DFT results

PET-OMat-S (machine-learned potential) predicts that a free-standing 2D crystal of Ti2N2FBr (in-plane strain: +1%, biaxial) has a lowest zone-center optical phonon frequency (negative if imaginary) of -122.9 cm-1.
rev-vdW-DF2 predicts that PbSe (Cmcm, orthorhombic) (uniaxial strain ∥ [100]: +1.2%) has a lowest zone-center optical phonon frequency (negative if imaginary) of 28.52 cm-1.
PBE predicts that Cu2SSe (P-6m2, hexagonal) has a lowest zone-center optical phonon frequency (negative if imaginary) of 82.51 cm-1.
PBE predicts that ScAlO3 (R32, rhombohedral) has a lowest zone-center optical phonon frequency (negative if imaginary) of 199.3 cm-1.
MACE-MPA-0 (machine-learned potential) predicts that 4H-Ge (P63/mmc, hexagonal) has a lowest zone-center optical phonon frequency (negative if imaginary) of 58.15 cm-1.
PBEsol predicts that HfZrCN (P4/mmm, tetragonal) (P = 4.5 GPa) has a lowest zone-center optical phonon frequency (negative if imaginary) of 191.1 cm-1.
MACE-MPA-0+D3(BJ) (machine-learned potential) gives Ga5P4As (R3m, rhombohedral) a lowest zone-center optical phonon frequency (negative if imaginary) of 49.68 cm-1.
r²SCAN gives wurtzite GaAs (P63mc) (+2.4% biaxial strain in the (0001) plane) a lowest zone-center optical phonon frequency (negative if imaginary) of 60.91 cm-1.
MACE-MPA-0 (machine-learned potential) predicts that In6N3P2As (P3m1) has a lowest zone-center optical phonon frequency (negative if imaginary) of 25.38 cm-1.
GFN1-xTB (tight binding) predicts that W3VS8 (Pmm2, orthorhombic) has a lowest zone-center optical phonon frequency (negative if imaginary) of 20.09 cm-1.
r²SCAN gives TaN (P63mc, hexagonal) a lowest zone-center optical phonon frequency (negative if imaginary) of 86.42 cm-1.
PBE predicts that Al5InN6 (P31m, trigonal) (biaxial ε∥ = +1.5%, (0001) plane) has a lowest zone-center optical phonon frequency (negative if imaginary) of 169.0 cm-1.